First-principles data

According to r2SCAN, the (100) surface of CaLa5Au6 (Immm) (7.9 Å thick film) has a workfunction of 2.83 eV.

According to r2SCAN+SOC, the (110) surface of CaLaZnIn (F-43m) (5.3 Å film) has an electronic density of states near the Fermi level (within about 0.2 eV) of 0.535 states/eV per atom.

According to SevenNet-0 (machine-learned potential), ordered YAs0.2Sb0.8 (I4/mmm) has a heat of formation of -1.23 eV per atom.

According to r2SCAN+rVV10, a neutral Ba vacancy defect (site 1 of 2) in Ba3Nb2TiO9 (P-3m1) (vs. pure elements, 30 atoms/cell) (remark: doubtful: it includes the strain energy of another functional's geometry) has a ΔEf of 4.29 eV.

At the r2SCAN+D3(BJ) level, a Lu atom occupying a Ti lattice site in 1T-TiS2 (P-3m1) (1 of 9 replaced) shows a lattice parameter along the a axis of 3.454 angstrom, a lattice parameter c of 5.640 angstrom, an average bond length at the dopant site (6 nearest neighbors) of 2.582 angstrom and a lattice volume change on a per-atom basis of 1.948 %.

At the HSE06 level, the (10-10) surface of TiNbGe (P-62m) (17.8 Å thick film) shows a workfunction of 4.15 eV.

According to r2SCAN, the (001) surface of Li2O (P42/mnm) (18.4 Å film) has an ionization energy of 5.06 eV.

According to SevenNet-l3i5 (machine-learned potential), the (110) surface of Y2RuCo (Fm-3m) (7.1 Å thick film) has an E_surf of 0.93 J/m2.

According to r2SCAN, Sc6PAs5 (C2/m) has an electronic density of states near the Fermi level (within about 0.4 eV) of 0.119 states/eV per atom.

At the PBEsol level, Rh2Co2Hg2AlGa (P-4m2) shows an electronic density of states near the Fermi level (within about 0.4 eV) of 0.886 states/eV per atom, a spin polarization P close to the Fermi level of -18.07 %, a maximum local spin moment of 0.238 μB and an energy of mixing ΔE_mix (reference states: RhCoHgAl and RhCoHgGa, both in space group F-43m) of -1.309 meV atom⁻¹.

At the PBEsol+DMFT level, a neutral Co vacancy (next to 10 Co and 2 Cu) in Co8Cu (I4/mmm) (27-atom cell) shows a maximum dynamically screened moment of a d shell in the paramagnetic state of 1.194 μB and a largest instantaneous d-shell magnetic moment of 1.730 μB.

At the r2SCAN level, Pt2NiAl4 (R-3m) shows a calculated E_gap of 0.00 eV.

According to r2SCAN, a Sb atom occupying a Sn lattice site in Al2SnTe (I-42d) (1 of 8 replaced) has a lattice parameter along the a axis of 6.254 angstrom, a lattice parameter c of 12.40 angstrom, an average bond length at the dopant site (4 nearest neighbors) of 2.681 angstrom and a lattice volume change on a per-atom basis of 0.078 %.

At the PBEsol+DMFT level, the (010) surface of Li3SbNi2O6 (C2/m) (4.5 Å thick film) shows a maximum dynamically screened moment of a d shell in the paramagnetic state of 1.882 μB and a largest instantaneous d-shell magnetic moment of 1.914 μB.

According to PBEsol, Pt2Al3 (P-3m1) has an electronic density of states near the Fermi level (within about 0.4 eV) of 0.192 states/eV per atom.

According to N12, a sheet of 1T-TaTe2 (P-3m1) (4 layers) has an electronic density of states near the Fermi level (within about 0.2 eV) of 0.626 states/eV per atom.

At the HSE06 level, the (11-20) surface of RbGaPH (P3m1) (5.9 Å thick film) shows an ionization energy of 3.87 eV.

According to r2SCAN, a neutral La-on-Ga antisite (site 1 of 4) in La2Au3Ga5 (P-4m2) (30-atom cell) has an electronic density of states near the Fermi level (within about 0.4 eV) of 0.427 states/eV per atom.

At the r2SCAN level, the (110) surface of ZrAgZn2 (Fm-3m) (11.3 Å thick film) shows a workfunction of 4.30 eV.

According to HSE06, PdGe3P2 (P1) has a calculated E_gap of 0.00 eV.

According to r2SCAN, a Nb atom occupying a Zr lattice site in ZrIr2 (I4_1/amd) (1 of 8 replaced) has a lattice parameter along the a axis of 3.947 angstrom, a lattice parameter c of 24.76 angstrom, an average bond length at the dopant site (12 nearest neighbors) of 2.840 angstrom and a lattice volume change on a per-atom basis of -0.752 %.

At the PBEsol level, CaPdIn2 (Cmcm) shows a heat of formation of -0.65 eV per atom.

According to HISS+SOC, the (110) surface of CaIr2Sn2 (P4/nmm) (6.5 Å film) has an electronic density of states near the Fermi level (within about 0.2 eV) of 0.385 states/eV per atom.

According to r2SCAN, the (100) surface of BaVN3 (Cmcm) (4.2 Å thick film) (remark: doubtful: the cells may differ in a second way, such as a distortion that only some of them made, so their differences needn't come from the stated change) has a workfunction of 2.68 eV.

At the rev-vdW-DF2 level, Pd9Cu2Bi (P4/mmm) shows an electronic density of states near the Fermi level (within about 0.4 eV) of 0.849 states/eV per atom.

According to r2SCAN, Bi2O2S (Pnnm) has an average volume per atom of 18.1 Å³ per atom.

According to r2SCAN, Na4BaAs2 (R-3m) has a hole effective mass (harmonic mean over directions) of 0.697 m_e.

At the HSE06 level, the (110) surface of ZrCu2Ga (Fm-3m) (8.7 Å film) (remark: doubtful: it includes the strain energy of another functional's geometry) shows an E_surf of 1.69 J/m2.

According to r2SCAN+D3(BJ)+SOC, a Si atom occupying a Ge lattice site (site 2 of 5) in Sn2Ge5 (P-1) (1 of 20 replaced) has an electronic density of states near the Fermi level (within about 0.4 eV) of 0.056 states/eV per atom.

At the PBEsol level, GeN3Br (P2_1/m) shows an average volume per atom of 17.8 Å³ per atom.

According to MGGAC, La2Zn2SiGe (C2/m) has an electronic density of states near the Fermi level (within about 0.4 eV) of 0.561 states/eV per atom.

At the PBEsol level, the (110) surface of NiAuSn6 (C2/m) (9.9 Å thick film) shows a workfunction of 4.27 eV.